Computed values

planar-constrained hexagonal h-AlN with 41.7% of the cations replaced by Gd, zero external stress, random alloy modelled by one Al28Gd20N48 SQS by r2SCAN+rVV10 (remark: not checked against measurements) => lattice constant a 3.603 Å, lattice constant c 4.735 Å
AlB2-type NbB2 in P6/mmm by r2SCAN meta-GGA => lattice constant a 3.1021 Å, lattice constant c 3.3231 Å [measured: a = 3.096 Å (hexagonal)]
rock-salt AlN co-doped with 25 at.% Zn and 25 at.% Ti (cation basis), zero external stress, random alloy modelled by one Al24Zn12Ti12N48 SQS by DFT-LDA (remark: not checked against measurements) => lattice constant a 4.128 Å
LiPdH in P4/mmm by r2SCAN meta-GGA => lattice constant a 2.776 Å, lattice constant c 3.931 Å
barium titanate (BaTiO3) in P4mm, tetragonal perovskite structure by r2SCAN meta-GGA (remark: in r2SCAN the structure is unstable, or nearly so, even before it's strained) => lattice constant a 3.971 Å, lattice constant c 4.118 Å
polar Pca2₁ phase of ZrO2 with 6.25 cat.% In and compensating vacancies on 1.56% of O sites, (111) film, equibiaxial strain +2%, one SQS realization, cell contents Zr30In2O63 by DFT (PBEsol) (remark: not checked against measurements) => lattice constant a 5.309 Å, lattice constant b 5.100 Å, lattice constant c 5.111 Å
planar-constrained hexagonal h-AlN with 33.3% of the cations replaced by In, lattice-matched in plane to wurtzite (0001), biaxially strained by 0%, one SQS supercell (Al32In16N48) by r2SCAN+rVV10 (remark: not checked against measurements) => lattice constant a 3.242 Å, lattice constant c 4.928 Å
wurtzite AlN with Ca on 16.7% of the cation sites and Ta on 8.33% of the cation sites, stress-free, one quasi-random Al36Ca8Ta4N48 cell by DFT (PBEsol) (remark: not checked against measurements) => lattice constant a 3.250 Å, lattice constant c 5.111 Å
orthorhombic Pca2_1 HfO2 with Y and Ge on 12.5% and 6.25% of the cation sites and compensating V_O on 3.12% of the O sites, zero external stress, random alloy modelled by one Hf26Y4Ge2O62 SQS by DFT-LDA (remark: not checked against measurements) => lattice constant a 5.175 Å, lattice constant b 5.022 Å, lattice constant c 5.044 Å
planar-constrained hexagonal h-GaN with 8.33% of the cations replaced by B, lattice-matched in plane to wurtzite (0001), biaxially strained by +1%, one SQS supercell (Ga44B4N48) by r2SCAN+rVV10 (remark: not checked against measurements) => lattice constant a 3.156 Å, lattice constant c 5.087 Å
rutile polymorph of TiO2, (110) film strained 25% of the way to the lattice of RhO2, space group Ima2, the ideal rutile cell's axes a ≤ b by DFT (PBEsol) (remark: not checked against measurements; its symmetry isn't settled) => lattice constant a 4.571 Å, lattice constant b 4.571 Å, lattice constant c 2.974 Å, volume per formula unit 31.07 Å³, largest deviation of a cell angle from 90° 0.2 degrees
polar orthorhombic (Pca21) Hf0.5Zr0.5O2 with Ti on 6.25% of the cation sites, (111) film at +1% biaxial strain, one quasi-random Hf15Zr15Ti2O64 cell by DFT (PBEsol) (remark: not checked against measurements) => lattice constant a 5.265 Å, lattice constant b 5.031 Å, lattice constant c 5.055 Å
zinc blende ZnO with Li on 8.33% of the cation sites and Ga on 8.33% of the cation sites, stress-free, one quasi-random Zn40Li4Ga4O48 cell by r2SCAN+rVV10 (remark: not checked against measurements) => lattice constant a 4.519 Å
wurtzite Al0.67Sc0.33N with Ca on 8.33% of the cation sites and O on 8.33% of the anion sites, stress-free, one quasi-random Al28Sc16Ca4N44O4 cell by HSE06 hybrid DFT (remark: not checked against measurements) => lattice constant a 3.316 Å, lattice constant c 5.029 Å
zinc blende AlN with B on 4.17% of the cation sites, stress-free, one quasi-random Al46B2N48 cell by DFT-LDA (remark: not checked against measurements) => lattice constant a 4.312 Å
SrCdGe in Pnma, b is the shortest and c the longest lattice vector by r2SCAN meta-GGA => lattice constant a 7.848 Å, lattice constant b 4.647 Å, lattice constant c 8.430 Å